Computed values

wurtzite AlN (P63mc), Ge on Al's site next to O on N's site, charge -1, spin 1/2, about C1 symmetry, nucleus: Al with 4 N at 1.85 to 1.90 Å, 3.14 Å from the atom with the most spin | DFT-HSE06 (remark: this charge is never the stable one) | ²⁷Al CQ: 3.50 MHz | quadrupole asymmetry parameter: 0.68 | Voronoi spin population of the atom: 0.004 electrons | PAW-sphere s spin population of the atom: 0.002 electrons | p-orbital spin population in the atom's PAW sphere: 0.002 electrons
alpha-aluminium oxide, Y–Mg complex (Y_Al–Mg_Al), charge +1, spin 1, about C1 symmetry, nucleus: Al with 6 O at 1.80 to 2.13 Å, 2.13 Å from the atom with the most spin | DFT-HSE06 | ²⁷Al CQ: 6.97 MHz | quadrupole asymmetry parameter: 0.32 | Voronoi spin population of the atom: -0.013 electrons | PAW-sphere s spin population of the atom: -0.003 electrons | p-orbital spin population in the atom's PAW sphere: -0.006 electrons | d-orbital spin population in the atom's PAW sphere: -0.003 electrons